Within HSE06 hybrid DFT, the (100) surface of LiBaGaP₂ (C2/m) (16.2 Å slab) is found to have a calculated band gap Eg of 1.14 eV.
Within r2SCAN meta-GGA, the (110) surface of Pd₅Ge (C2/m) (8.9 Å slab) is found to have an average nearest-neighbor distance of 2.476 angstrom, a distance between the top and bottom atomic planes of the slab of 7.099 angstrom and a minimum nearest-neighbour distance of 2.407 angstrom.
Within PBEsol+DMFT, a neutral vacancy on the tellurium sublattice (VTe) (site 3 of 4) in Zr₃TiTe₈ (C2/m) (periodic cell with 24 atoms) is found to have a maximum dynamically screened moment of a d shell in the paramagnetic state of 0.892 Bohr magnetons and a largest instantaneous d-shell magnetic moment of 1.722 Bohr magnetons.
Within PET-MAD-S 1.6 (machine-learned potential), a copper-on-magnesium substitution (CuMg) in Sr₄Mg₃ (Cmmm) (sublattice concentration 1/12) is found to have a substitution energy E_sub of 1.03 eV.
The (11-20) surface of In5N4P (R3m) (3.6 Å film) was studied in r2SCAN meta-GGA, where its ionization potential (IP) equals 5.51 eV.
A film with its surfaces parallel to the (10-10) planes of BaSr (around 11 angstroms thick, outermost barium swapped out for europium) was studied in HSEsol, where its work function equals 2.58 eV.
Within DFT-LDA, AlGa₂Se₃ (P-1) is found to have a heat of formation of -0.60 eV/atom.
Within N12, WMo2Ge4Si2 (Fmm2) (remark: doubtful: it includes the strain energy of another functional's geometry) is found to have a heat of formation of -0.43 eV/atom.
Within r2SCAN meta-GGA, the (101) surface of Ti₂VIr₃ (P4/mmm) (11.0 Å slab) is found to have an average nearest-neighbor distance of 2.543 angstrom, a distance between the top and bottom atomic planes of the slab of 10.26 angstrom and a minimum nearest-neighbour distance of 2.355 angstrom.
A neutral Al vacancy (10-fold site) in Ir2CuAl4 (R-3m) (49-atom cell) was studied in r2SCAN meta-GGA, where its mean outward displacement of first-shell atoms from the defect site equals -0.056 angstrom and its max. displacement of host atoms equals 0.092 angstrom.
Within HISS, the (010) surface of YSbS₃ (P2₁/m) (8.1 Å slab) (remark: doubtful: it includes the strain energy of another functional's geometry) is found to have a γ_surf of 0.47 J/m².
Within HSE06 hybrid DFT, FePd₂Cu (I4/mmm) (remark: doubtful: it includes the strain energy of another functional's geometry) is found to have a heat of formation of -0.33 eV/atom.
A neutral W vacancy in WPdNi4 (F-43m) (24-atom cell) was studied in r2SCAN+rVV10, where its density of electronic states g(E) within roughly 0.4 eV on either side of the Fermi level equals 0.965 states/eV per atom.
Within r2SCAN meta-GGA, a neutral vacancy on the hafnium sublattice (VHf) in YHfSb (P4/nmm) (periodic cell with 24 atoms) is found to have a density of electronic states g(E) within roughly 0.4 eV on either side of the Fermi level of 0.705 states/eV per atom.
Within HSE06 hybrid DFT, a neutral vacancy on the oxygen sublattice (VO) (site 4 of 6) in MgCdZn₄O₆ (Pm) (24-atom cell, chemical potentials of the pure elements) is found to have an E_form of 2.64 eV.
Cd substituting for Ga in Ba2InGaO5 (Ima2) (1 in 4) was studied in r2SCAN meta-GGA (remark: doubtful: the moment doesn't fit the electron count, so bands are partly filled on this k-mesh), where its cell spin magnetic moment equals 0.779 Bohr magnetons and its largest on-site spin moment equals 0.140 Bohr magnetons.
Within r2SCAN meta-GGA, the (010) surface of Cr₅MnRh₆ (Cmmm) (16.9 Å slab) (remark: not the ground state) is found to have a magnetization M of 1.24 μB/atom.
Within r2SCAN meta-GGA, NaLi₂InF₆ (R3) is found to have a cell parameter a of 5.288 angstrom and a length of lattice vector c of 14.34 angstrom.
The (101) surface of HfTaAg (P4/nmm) (12.8 Å slab) was studied in DFT-LDA (remark: doubtful: it includes the strain energy of another functional's geometry), where its γ_surf equals 2.30 J/m².
A neutral vacancy on the phosphorus sublattice (VP) in In₄PAsSb₂ (P-4m2) (32-atom cell, chemical potentials of the pure elements) was studied in PBEsol+D3 (remark: doubtful: it includes the strain energy of another functional's geometry), where its E_form equals 2.25 eV.
The (001) surface of CaLa₂Pd (Pnma) (9.6 Å slab) was studied in r2SCAN meta-GGA, where its γ_surf equals 0.80 J/m².
Within r2SCAN meta-GGA, the (11-20) surface of MoRu₂Co (P-6m2) (5.4 Å slab) is found to have a work function of 4.31 eV.
Within r2SCAN+D3(BJ)-ATM, the (010) surface of In3Se2S2 (C2/m) (9.6 Å film) is found to have a density of electronic states g(E) within roughly 0.2 eV on either side of the Fermi level of 0.123 states/eV per atom.
Within HSE06 hybrid DFT, the (010) surface of Sc6Sb3AsSe2 (C2/m) (11.8 Å film) is found to have a density of electronic states g(E) within roughly 0.2 eV on either side of the Fermi level of 0.399 states/eV per atom.